First-principles data

crystal	space group	system	theory	remark	Fermi contact hyperfine parameter a of ¹¹⁵In [MHz]	¹¹⁵In anisotropic HF coupling A_aniso (A∥ = A_iso + 2A_aniso) [MHz]
bixbyite In2O3	#206	silicon substituting for indium neighboring magnesium substituting for indium, charge +1, spin 1/2, on the In site with 6 O at a mean 2.18 Å and the In site with 6 O at a mean 2.19 Å, about C1 symmetry, nucleus: In with 6 O at 2.13 to 2.34 Å, 2.13 Å from the atom with the most spin	PBEsol on HSE06 geometries	a lower, rearranged state exists; the isotropic part lacks core polarization	-134	-2.43